Computed values

According to r²SCAN+rVV10, tetragonal HfO2 has a work of adhesion to Ag(001) (r2SCAN+rVV10) of 0.85 J m-2, an Ag(001) interface energy σ_int from r2SCAN+rVV10 of 1.99 J m-2 and a wetting ratio with the silver (001) surface calculated using r2SCAN with the rVV10 van der Waals correction of 0.33. According to r²SCAN+rVV10, MgS2 (Pa-3) (partner: Ag(001)) has a work of adhesion to Ag(001) (r2SCAN+rVV10) of 0.73 J m-2, a wetting ratio with the silver (001) surface calculated using r2SCAN with the rVV10 van der Waals correction of 0.29 and an Ag(001) interface energy σ_int from r2SCAN+rVV10 of 1.16 J m-2. According to r²SCAN+rVV10, β-TeO3 (partner: Ag(001), face: (0 1 2)) has a work of adhesion to Ag(001) (r2SCAN+rVV10) of 2.35 J m-2. At the r²SCAN+rVV10 level, PbHfO4 (P2/c) (partner: Ag(001), face: (1 0 -1)) shows a work of adhesion to Ag(001) (r2SCAN+rVV10) of 1.81 J m-2, a wetting ratio with the silver (001) surface calculated using r2SCAN with the rVV10 van der Waals correction of 0.71 and an Ag(001) interface energy σ_int from r2SCAN+rVV10 of 1.00 J m-2. At the r²SCAN+rVV10 level, WTeO6 (R-3) (partner: Ag(001), face: (0 1 2)) shows a work of adhesion to Ag(001) (r2SCAN+rVV10) of 1.71 J m-2, a wetting ratio with the silver (001) surface calculated using r2SCAN with the rVV10 van der Waals correction of 0.67 and an Ag(001) interface energy σ_int from r2SCAN+rVV10 of 0.80 J m-2. At the r²SCAN+rVV10 level, SO2 (Aea2) shows a work of adhesion to Ag(001) (r2SCAN+rVV10) of 0.35 J m-2, an Ag(001) interface energy σ_int from r2SCAN+rVV10 of 1.08 J m-2 and a wetting ratio with the silver (001) surface calculated using r2SCAN with the rVV10 van der Waals correction of 0.14. According to r²SCAN+rVV10, rutile GeO2 (P42/mnm) (partner: Ag(001), face: (1 1 0)) has a work of adhesion to Ag(001) (r2SCAN+rVV10) of 0.89 J m-2, a wetting ratio with the silver (001) surface calculated using r2SCAN with the rVV10 van der Waals correction of 0.35 and an Ag(001) interface energy σ_int from r2SCAN+rVV10 of 1.80 J m-2. At the r²SCAN+rVV10 level, ZnS (Pbam) (partner: Ag(001)) shows a work of adhesion to Ag(001) (r2SCAN+rVV10) of 0.82 J m-2, a wetting ratio with the silver (001) surface calculated using r2SCAN with the rVV10 van der Waals correction of 0.32 and an Ag(001) interface energy σ_int from r2SCAN+rVV10 of 1.00 J m-2. At the r²SCAN+rVV10 level, GaAl3P4 (P-43m) shows a work of adhesion to Ag(001) (r2SCAN+rVV10) of 1.27 J m-2 and a wetting ratio with the silver (001) surface calculated using r2SCAN with the rVV10 van der Waals correction of 0.50.